[HSE06-D3(BJ) on r²SCAN+rVV10 geometries] 6L MoS2 (AbA BcB AbA BcB CaC BcB), stacking sequence read from the bottom up, capital letters denote anions (remark: not checked against measurements): potential step ΔV (upper minus lower vacuum) = -51.8 mV, out-of-plane 2D polarization (positive upward) = -0.459 pC/m
[r2SCAN meta-GGA] amorphous oxide with a metal composition of In:Ga:Zn = 3:2:1, O atom (bonded to 1 In, 1 Ga and 1 Zn; 2.78 Å from the defect) at interstitial H (charge -1; as H on metal; nearest metals Zn at 1.7 Å, In at 1.8 Å, In at 2.6 Å, In at 3.3 Å and Ga at 3.7 Å) (remark: such values missed their lab check; a learned potential made the glass; usually not the lowest form at this charge): ¹⁷O quadrupole coupling C_Q (eQV_zz/h) = 4.42 MHz, electric field gradient asymmetry parameter = 0.88
[HSE06 on r²SCAN geometries] AlAs (F-43m) with S on 3.12% of the As sites (6.8×10²⁰ cm⁻³), periodic array of neutral dopants, at the undoped r2SCAN lattice, no spin-orbit coupling (remark: not checked against measurements): Fermi level position with respect to the conduction band edge (EF − Ec) = 0.334 eV
[HSE06 hybrid DFT] α-aluminum(III) oxide in R-3c, Hf-La pair (Hf_Al–La_Al), ground-state structure at each charge state q (remark: not checked against measurements): relaxation volume in charge state -1 with the Fermi level at the valence band maximum = 33.5 Å^3, ΔV_rel (q = -1, EF = EC) = 25.2 Å^3
[r²SCAN+rVV10] SiO2 (amorphous, surface OH: 4.1 nm⁻²), band of the wag of CH2 bonded to two C (mixed with the C-C stretch of CH bonded to two C and Ru; bend of CH bonded to two C and Ru; one mode per cell) at the reacting site before the step O-H* + O-Ru(EtCp)* → (O)2Ru* + EtCpH (earlier: Ru(EtCp)(dmpd) binds at O-H and loses dmpd as Hdmpd; dmpd = 2,4-dimethylpentadienyl), 1.5 nm² surface cell (remark: such values missed their lab check in r2SCAN+rVV10; one small patch, and a learned potential made the glass): harmonic wavenumber = 1334 cm-1
[r2SCAN meta-GGA] amorphous oxide with a metal composition of In:Ga:Zn = 1:4:1, Ga atom (bonded to 5 O; 3.14 Å from the defect) at interstitial H (charge -1; as H on metal; nearest metals Zn at 1.8 Å, In at 1.9 Å, Ga at 2.9 Å, Zn at 2.9 Å and In at 3.1 Å) (remark: such values missed their lab check; a learned potential made the glass; usually not the lowest form at this charge): ⁷¹Ga quadrupolar coupling constant C_Q = 12.9 MHz, electric field gradient asymmetry parameter = 0.84
[r2SCAN meta-GGA] P21/c ZrO2 with 3.12% of the cations replaced by Ba and 3.12% by Mo, 0 GPa, Zr30BaMoO64 quasirandom supercell, single configuration (remark: not checked against measurements): total energy difference with respect to the polar Pca2_1 polymorph = -33.8 meV per formula unit
[collision-limit rate theory on r²SCAN-D4//ωB97X-D3(BJ)] Rh(NH2)Cl2 + NH3 → Rh(NH2)2Cl + HCl (gas-phase protonolysis) (remark: the same calculation in ωB97M-V missed its lab check on rates; no saddle was found, and the real rate may be far lower; needs a change of spin, so may be far slower; the pair may be trapped as a complex; a second search found a slower path, over a saddle): common logarithm of an upper bound on the second-order rate constant in cm³/molecule/s (100 °C, singlet reaction path, infinite-pressure limit) = -14.6, common logarithm of an upper bound on the second-order rate constant in cm³/molecule/s (200 °C, singlet reaction path, infinite-pressure limit) = -13.6, common logarithm of an upper bound on the second-order rate constant in cm³/molecule/s (300 °C, singlet reaction path, infinite-pressure limit) = -13.0, common logarithm of an upper bound on the second-order rate constant in cm³/molecule/s (400 °C, singlet reaction path, infinite-pressure limit) = -12.5